CrMn2CuN in P-4m2 by DFT (r2SCAN) → principal component of the electric field gradient at the chromium site -6.71 ×10²¹ V/m², η_Q(Cr) 0.00, magnitude of the Cr quadrupole coupling constant 24.3 MHz, highest ν_NQR(Cr) 12.2 MHz, principal component of the electric field gradient at the manganese site -8.36 ×10²¹ V/m², η_Q(Mn) 0.08
Mn2P2S7 in C2 by hybrid DFT (HSE06) → theoretical bandgap 2.95 eV
Rh3Nb13 in Amm2 by DFT (r2SCAN) → imaginary dielectric function ε_2 (interband only) at 0.5 eV 139, imaginary dielectric function ε_2 (interband only) at 0.75 eV 92, imaginary dielectric function ε_2 (interband only) at 1 eV 68, imaginary dielectric function ε_2 (interband only) at 1.25 eV 53, imaginary dielectric function ε_2 (interband only) at 1.5 eV 41, imaginary dielectric function ε_2 (interband only) at 2 eV 31
SI2O6 in C2/c by r²SCAN+rVV10 → C46 -2.3 GPa
Mg5Pd6Sn in Cmmm by DFT (r2SCAN) → unscreened Drude ħω_p 6.27 eV, lowest unscreened intraband plasma energy over electric-field directions 5.47 eV, lowest plasmon frequency 12.16 eV, LSPR quality factor −ε′/ε″ (λ = 633 nm) 1.4, solar absorptance α_s (opaque) 27 %, fraction of daylight transmitted by a 10-nm-thick film 50 %
Ti6Sn2C in P-3m1 by DFT (r2SCAN) → electron occupation of the 2p subshell per carbon atom 3.4, occupied C 2p band center relative to the Fermi level -3.82 eV
Li2MnZrS4 in P2/m by hybrid DFT (HSE06) → theoretical bandgap 1.01 eV
AuNiO2 in P63/mmc by r²SCAN+U → electron occupation of the 3d subshell per nickel atom 8.1, occupied Ni 3d band center relative to the Fermi level -3.30 eV, electron occupation of the 5d subshell per gold atom 9.3, occupied Au 5d band center relative to the Fermi level -3.89 eV, electron occupation of the 2p subshell per oxygen atom 5.0, occupied O 2p band center relative to the Fermi level -4.13 eV
MoTi3 in Fm-3m by DFT (r2SCAN) → imaginary dielectric function ε_2 (interband only) at 0.5 eV 28, imaginary dielectric function ε_2 (interband only) at 0.75 eV 16, imaginary dielectric function ε_2 (interband only) at 1 eV 22, imaginary dielectric function ε_2 (interband only) at 1.25 eV 30, imaginary dielectric function ε_2 (interband only) at 1.5 eV 26, imaginary dielectric function ε_2 (interband only) at 2 eV 18
AuTaS2 in P-6m2 by DFT (r2SCAN) → ΔH_f -0.90 eV/atom
CeOAt in P4/nmm by r²SCAN+rVV10 → electron effective mass m* 4.80 m_e
NH4NaSO4·2H2O in P212121 by r²SCAN+rVV10 → magnitude of the N quadrupole coupling constant 0.065 MHz, highest ν_NQR(N) 0.062 MHz, principal component of the electric field gradient at the sulfur site -1.14 ×10²¹ V/m², η_Q(S) 0.65, magnitude of the S quadrupole coupling constant 1.91 MHz, highest ν_NQR(S) 1.02 MHz
SnY2Te in R-3m by r²SCAN+rVV10 → imaginary dielectric function ε_2 (interband only) at 3 eV 9.3, imaginary dielectric function ε_2 (interband only) at 5 eV 8.2
Zn4YCa in Immm by DFT (r2SCAN) → modulus of elasticity in shear 36.5 GPa, Young's modulus 91.2 GPa, Poisson ratio 0.25, calculated density 5.26 g/cm3, incompressibility K 58.1 GPa, universal anisotropy index A^U 0.40
PdCuAl in Cmcm by DFT (r2SCAN) → ΔH_f -0.58 eV/atom
AlNi9Fe2 in P4/mmm by DFT (r2SCAN) → average Bader charge of Fe 0.53 e, average Bader charge of Ni -0.34 e, average Bader charge of Al 2.03 e